DFT results

crystal & case & theory & remark & result \\
\hline
added hydrogen atom in amorphous Ir45Ta55 & in one cell, at the most stable site, with nearby atoms Ta 1.95, Ta 1.95, Ta 1.98 Å away, without zero-point energy & PBEsol on rescaled r²SCAN geometries & the same calculation in r2SCAN missed its lab check on diffusion barriers; a learned potential made the glass & E_sol (most stable site, per atom, vs. H2 gas) -0.67 eV \\
added chlorine atom in amorphous WN & mean over cells, without zero-point energy & PBEsol on rescaled r²SCAN geometries & not checked against measurements; a most stable site has a host atom moved to another place, and a lower one may have been missed; the glass itself settled at a site, which makes this unsure; a learned potential made the glass & E_sol (most stable site, per atom, vs. Cl2 gas) -0.06 eV \\